DFT results

ErScZr2Ru4 in P4/mmm
functional: r2SCAN
mass density: 9.57 g/cm^3
decomposition energy (negative if stable): 17 meV/atom
Fermi-level density of states: 0.38 per eV per atom

Ti₃NbN₄ in Cmmm, No. 65
functional: r2SCAN
mass density: 6.19 g/cm^3
decomposition energy (negative if stable): 54 meV/atom
cohesive energy of the solid: 6.68 eV/atom
Fermi-level density of states: 0.42 per eV per atom

SrC6Cl in P-3m1
functional: r2SCAN
mass density: 2.79 g/cm^3
decomposition energy (negative if stable): 33 meV/atom
cohesive energy of the solid: 6.64 eV/atom
Fermi-level density of states: 0.08 per eV per atom

wurtzite BAs
functional: r2SCAN+rVV10
mass density: 5.24 g/cm^3
decomposition energy (negative if stable): 18 meV/atom
cohesive energy of the solid: 4.79 eV/atom
experiment: BAs (zincblende, F-43m): density 5.22 g/cm³ (300 K)